First-principles data

According to r2SCAN+rVV10//rev-vdW-DF2, F adatom on Al/Rh-terminated RhAl(110) (remark: the same calculation in rev-vdW-DF2 missed its lab check) has an adsorption energy (negative values indicate binding) of -4.56 eV and an energy of formation from HF(g) and H2(g) of -0.88 eV.
At the r2SCAN+rVV10 level, S adatom on clean TiN(100) (surface coverage 0.86 /nm²) (remark: this method missed its lab check; a bond of the surface opens) shows an E_ads (negative for stable adsorption) of -4.28 eV.
According to RPBE//rev-vdW-DF2, cyclic C(CH2CH3)CH2CH2CH2CH adsorbed on the Mo(110) surface (remark: the same calculation in rev-vdW-DF2 missed its lab check) has an adsorption energy (negative values indicate binding) of 0.04 eV and an energy of formation from CH4(g) and H2(g) of 6.83 eV.
At the ωB97M-V//r2SCAN+rVV10 level, NO on mono-H-terminated Si(100)-(2×1), both dimer atoms carrying one H each (molecular adsorption, coverage 0.85 nm⁻²) (remark: not checked against measurements; at best metastable, as a reacted form is lower in r2SCAN+rVV10) shows an E_ads (negative for stable adsorption) of -0.15 eV.
According to rev-vdW-DF2//r2SCAN+rVV10, Hf(OtBu)4 adsorbed on hydroxylated monoclinic ZrO2(-111), with 4.5 bridging OH per nm² (molecular adsorption, coverage 0.56 nm⁻²) (remark: not checked against measurements; a bond of the surface opens) has an E_ads (negative for stable adsorption) of -2.09 eV.
According to HSE06-D3//r2SCAN+rVV10, adsorbed HI on amorphous Al2O3 at an OH coverage of 7.2 groups per nm² (molecular adsorption, coverage 0.90 nm⁻²) (remark: not checked against measurements; one small patch, and a learned potential made the glass; the surface is metastable, as it has a lower form; at best metastable, as a reacted form is lower in r2SCAN+rVV10) has an E_ads (negative for stable adsorption) of -0.54 eV.
At the rev-vdW-DF2//r2SCAN+rVV10 level, H2O precursor or reactant on a fluorinated monoclinic HfO2(-111) surface with 18.3 fluorine atoms per nm² (molecular adsorption, coverage 0.76 nm⁻²) (remark: not checked against measurements; the surface is metastable, as it has a lower form; a bond of the surface opens) shows an E_ads (negative for stable adsorption) of -0.97 eV.
At the rev-vdW-DF2//r2SCAN+rVV10 level, InMe2(OiPr) adsorbed on α-cristobalite SiO2(101) with 4.9 single silanols per nm² (coverage 0.61 per nm², intact) (remark: the same calculation in r2SCAN+rVV10 missed its lab check; counts from the monomer, though the vapour can be largely dimers; at best metastable, as a reacted form is lower in r2SCAN+rVV10) shows an E_ads (negative for stable adsorption) of -1.51 eV.
At the RPBE-D3//r2SCAN+rVV10 level, adsorbed SiH3(NiPr2) on β-Si3N4(0001) with surface densities of 6.0 nm⁻² OH and 6.0 nm⁻² NH (molecular adsorption, coverage 0.67 nm⁻²) (remark: not checked against measurements; the surface is metastable, as it has a lower form) shows an E_ads (negative for stable adsorption) of -0.69 eV.
According to r2SCAN+rVV10, TiBr4 adsorbed on Ru(0001), with a full layer of H in fcc hollows (coverage 0.99 per nm², intact) (remark: not checked against measurements) has an E_ads (negative for stable adsorption) of -0.58 eV.
According to r2SCAN+rVV10, RuO4 adsorbed on bare α-MoO3(010) (coverage 0.77 per nm², intact) (remark: not checked against measurements) has an E_ads (negative for stable adsorption) of -0.40 eV.
At the RPBE//rev-vdW-DF2 level, CoCp(CO)2 adsorbed on Si-terminated CoSi2(111) precovered with 1.3 Co(Cp) per nm² (supercell area of 1.49 nm²) (remark: the same calculation in rev-vdW-DF2 missed its lab check on clean surfaces; an adsorbed state may be short-lived) shows an adsorption energy (negative values indicate binding) of 0.56 eV and an adsorption energy difference from the bare surface (positive if weaker) of 0.51 eV.
According to RPBE-D3//r2SCAN+rVV10, clean beta-phase Ga2O3(010) substrate after AsH3 adsorption (molecular adsorption, coverage 0.73 nm⁻²) (remark: not checked against measurements; the surface is metastable, as it has a lower form; at best metastable, as a reacted form is lower in r2SCAN+rVV10) has an E_ads (negative for stable adsorption) of -0.85 eV.
According to ωB97M-V//r2SCAN+rVV10, O3 adsorbed on Ge(100)-(2×1), with one OH and one H on each dimer, and every OH on the same side of the row (coverage 0.78 per nm², intact) (remark: not checked against measurements; at best metastable, as a reacted form is lower in r2SCAN+rVV10; a bond of the surface opens) has an E_ads (negative for stable adsorption) of -1.39 eV.
According to RPBE//rev-vdW-DF2, Al(C2H5)Cl2 adsorbed on Al/Co-terminated CoAl(110) (remark: the same calculation in rev-vdW-DF2 missed its lab check; some starts fell apart, so it may be short-lived) has an adsorption energy (negative values indicate binding) of -0.75 eV and a formation energy (reference phases: Al(s), CH4(g), HCl(g), H2(g)) of -1.25 eV.
According to RPBE-D3//r2SCAN+rVV10, Si(OEt)4 adsorbed on fluorinated wurtzite ZnO(10-10), with 11.9 F per nm² (molecular adsorption, coverage 0.50 nm⁻²) (remark: not checked against measurements; the surface is metastable, as it has a lower form; a bond of the surface opens) has an E_ads (negative for stable adsorption) of -1.33 eV.
At the RPA@PBEsol//r2SCAN+rVV10 level, AlCl3 on substrate-free graphene (molecular adsorption, coverage 0.77 nm⁻²) (remark: not checked against measurements; counts from the monomer, though the vapour can be largely dimers) shows an E_ads (negative for stable adsorption) of -0.44 eV.
According to r2SCAN+rVV10, CH4/Pd(111), clean surface (molecular adsorption, coverage 0.95 nm⁻²) (remark: this method missed its lab check) has an E_ads (negative for stable adsorption) of -0.25 eV.
At the RPBE//rev-vdW-DF2 level, MoCl3 adsorbed on the Si-terminated Mo3Si(110) surface (remark: the same calculation in rev-vdW-DF2 missed its lab check) shows an adsorption energy (negative values indicate binding) of -2.47 eV and a formation energy (reference species: Mo(s), HCl(g), H2(g)) of -1.90 eV.
According to rev-vdW-DF2, H2S adsorbed on Ir(111), with a quarter layer of O in fcc hollows (2×2) (coverage 0.98 per nm², intact) (remark: not checked against measurements) has an E_ads (negative for stable adsorption) of -1.34 eV.
At the HSE06-D3//r2SCAN+rVV10 level, NiCp2 adsorbed on a free monolayer of MoS2 (molecular adsorption, coverage 0.72 nm⁻²) (remark: not checked against measurements) shows an E_ads (negative for stable adsorption) of -0.67 eV.
According to rev-vdW-DF2, MoOI2 adsorbed on the Si-terminated (10-11) surface of hexagonal MoSi2 (remark: this method missed its lab check) has an adsorption energy (negative values indicate binding) of -4.71 eV and a formation energy (reference phases: Mo(s), HI(g), H2O(g), H2(g)) of -3.76 eV.
According to RPBE-D3//r2SCAN+rVV10, SiMe3Cl adsorbed on bare Si0.5Ge0.5(100), with buckled dimers (p(2×2)) (coverage 0.82 per nm², intact) (remark: the same calculation in r2SCAN+rVV10 missed its lab check; one random arrangement of the alloy; at best metastable, as a reacted form is lower in r2SCAN+rVV10) has an E_ads (negative for stable adsorption) of -0.46 eV.